Computed values

Formula, System, Functional, Remark, "Impurity segregation energy from substitutional solution in bulk copper, energetically most favourable site (negative if bound) [eV]"
Cu (fcc) sigma-7 (321)[1̄11] symmetric tilt grain boundary with Zn solute, one solute atom per 0.96 nm², r²SCAN, this method missed its lab check, -0.13